Simulation summary

r2SCAN gives Sc3YAl2N6 in P-3m1 a volume of 10.9 Å^3/atom.
r2SCAN gives ZnCd2C3N6 in C2/m (-1% biaxial strain parallel to (010)) a volume of 12.2 Å^3/atom.
r2SCAN+SOC predicts that SrPb5Se6 in C2/m has a volume of 29.7 Å^3/atom.
HISS predicts that FePd4Au in Pmmm has a volume of 15.4 Å^3/atom.
PET-OMAD-S (machine-learned potential) predicts that PbSnSe2 in P4/mmm (-1.6% biaxial strain parallel to (001)) has a volume of 26.6 Å^3/atom.
PET-MAD-S 1.6 (machine-learned potential) predicts that In6As2SeS3 in C2 has a volume of 23.0 Å^3/atom.
HISS+SOC predicts that HfNiP in P-6m2 has a volume of 14.1 Å^3/atom.
r2SCAN gives Cu2AlBS4 in I-4 (+0.8% biaxial strain parallel to (001)) a volume of 16.3 Å^3/atom.
HSE06 gives Hf3MoW2N6 in R32 a volume of 12.5 Å^3/atom.
rVV10 gives ZrMoS2Te2 in P-6m2 a volume of 24.4 Å^3/atom.
PBEsol gives ordered AlP0.75Sb0.25 in P3m1 a volume of 22.4 Å^3/atom.
LDA gives SiSSe in Cmmm a volume of 23.2 Å^3/atom.
r2SCAN predicts that FeIr2Mg3 in P4/mmm (remark: not the ground state) has a volume of 15.1 Å^3/atom.
PBEsol predicts that WTiSi3C5 in P3m1 (-0.8% [11-20] uniaxial strain) has a volume of 11.3 Å^3/atom.
PBEsol predicts that Ba3SSe2 in P-3m1 has a volume of 33.9 Å^3/atom.
PET-OMAD-S (machine-learned potential) predicts that AlB2N3 in P3m1 (pressure: 3 GPa) has a volume of 7.3 Å^3/atom.
GFN1-xTB (tight binding) gives Sn2GeSi in P3m1 (-0.75% biaxial strain in the (11-20) plane) (remark: doubtful: this method may have relaxed the cell to another structure than the given one) a volume of 27.0 Å^3/atom.
HSEsol gives Al3B2As5 in Imm2 a volume of 18.5 Å^3/atom.
LDA predicts that Mn2FeAl in P4/mmm has a volume of 11.0 Å^3/atom.
PET-OMat-S (machine-learned potential) gives MgGeBi2 in I-42d a volume of 35.9 Å^3/atom.
r2SCAN gives Pd4Mo in R-3m a volume of 15.0 Å^3/atom.
r2SCAN predicts that Y2TaVO8 in I-4m2 has a volume of 14.0 Å^3/atom.
SevenNet-l3i5 (machine-learned potential) gives SrAlGaGe2O8 in P3 a volume of 15.4 Å^3/atom.
r2SCAN+D3(BJ) predicts that MgRh5 in R32 (pressure: 12 GPa) has a volume of 13.2 Å^3/atom.